compound & case & functional & remark & result \\
\hline
ZnO (P63mc) with H on 2.08% of the O sites (8.8×10²⁰ cm⁻³) & periodic array of neutral dopants, at the undoped r2SCAN lattice, site symmetry 3m & r2SCAN & not checked against measurements; another form is close in energy, and other methods may prefer it & average bond length around H 2.020 angstrom; H off-center displacement 0.01 angstrom; average nearest-neighbor distance of the replaced atom in the undoped crystal 1.973 angstrom; average relative change in lattice parameter for an unconstrained cell 0.061 %; relative change in lattice parameter c on relaxing the cell 0.155 %; lattice strain perpendicular to the c axis upon cell relaxation 0.013 % \\
In$_{2}$O$_{3}$:H (Ia-3, 4.17% of O sites, [H] = 1.9×10²¹ cm⁻³) & periodic array of neutral dopants, at the undoped r2SCAN lattice, site symmetry 1 & r2SCAN & not checked against measurements & average bond length around H 2.292 angstrom; distance from H to its closest neighboring atom 2.030 angstrom; d$_{max}$(H–NN) 2.503 angstrom; H off-center displacement 0.22 angstrom; average nearest-neighbor distance of the replaced atom in the undoped crystal 2.188 angstrom \\